Simulation summary

Task: estimate the harmonic transition-state theory on optB88-vdW//rev-vdW-DF2 result for *CH₃C(CH₃)N + *O → *CH₃C(CH₂)N + *OH on Mo(111) (remark: the same calculation in rev-vdW-DF2 missed its lab check on barriers).
Answer: base-10 logarithm of the per-site forward rate constant in s⁻¹ at 200 °C and unit coverages 5.6, base-10 logarithm of the per-site forward rate constant in s⁻¹ at 300 °C and unit coverages 6.9, base-10 logarithm of the per-site forward rate constant in s⁻¹ at 400 °C and unit coverages 7.8 and log10 of the site-normalized backward rate constant in s⁻¹ at unit coverages, 300 °C 8.1

Q: What does harmonic transition-state theory on RPBE//rev-vdW-DF2 give for the reaction Ru(chd)(CO)2* → Ru(chd)(CO)* + CO* on Ru(10-11) (chd: 1,3-cyclohexadiene) (remark: no saddle was found on the path)?
A: The log10(kf/s⁻¹) at 200 °C is 12.6, the log10(kf/s⁻¹) at 300 °C is 13.0, the log10(kf/s⁻¹) at 400 °C is 13.1 and the log10 of the site-normalized backward rate constant in s⁻¹ at unit coverages, 300 °C is 9.5.